Simulation summary

[DD-PBE0 on HSE06 geometries] cubic Y2O3, Sn_{Y} center, charge 0, spin 1/2, on the Y site with 6 O at a mean 2.28 Å, about S6 symmetry, nucleus: Y with 6 O at 2.28 to 2.29 Å, 5.3 Å from the atom with the most spin, mean of 6 alike (remark: this charge is never the stable one; the isotropic part lacks core polarization): A_iso(⁸⁹Y) = -1.72 MHz, ⁸⁹Y uniaxial hyperfine constant (A∥ − a_iso)/2 = -0.05 MHz